Formula & Symmetry & Case & Functional & Remark & Result \\
\hline
cubic GaP & F-43m, no. 216 & C dopant on the P sublattice at the Ga-core Lomer dislocation (pure edge), Burgers vector 1/2⟨110⟩, line along ⟨110⟩, glide plane (001), core structure: 5/7 ring, one defect per 15.4 Å of line & r2SCAN meta-GGA & the crystal between the cell's cores is strongly sheared & nearest-neighbor distance of C in bulk, q = -1 2.03 Å; Lowdin charge of C, bulk defect in charge state -1 -0.76 e \\
BAs & F-43m & C on As's site at the As core of the 30° Shockley partial, Burgers vector 1/6⟨112⟩, line along ⟨110⟩, glide plane (111), core structure: glide set, with its core atoms paired along the line, one defect per 13.5 Å of line & r2SCAN meta-GGA & - & d_NN(C) at the dislocation core, q = -1 1.68 Å; Löwdin atomic charge of C at the dislocation core (defect charge state -1) -0.32 e; distance of the lowest-energy site from the dislocation core centre, charge state -1 3.7 Å; excess Voronoi volume, in the undecorated dislocation core, of the lowest-energy site for defect charge -1 -4.6 % \\
cubic GaAs & F-43m, no. 216 & carbon on the gallium sublattice at the Ga-core Lomer dislocation, Burgers vector 1/2⟨110⟩, line along ⟨110⟩, glide plane (001), core structure: 5/7 ring, one defect per 16.0 Å of line & r2SCAN meta-GGA & the crystal between the cell's cores is strongly sheared & nearest-neighbor distance of C in bulk, q = +1 2.11 Å; Lowdin charge of C, bulk defect in charge state +1 -0.46 e \\